First-principles data

CsYIn2I6 (R3); PBEsol; electron band mass 2.11 m_0
Sr$_6$Bi$_3$IBr$_2$ (C2/m); PBEsol; electron band mass 0.14 m_0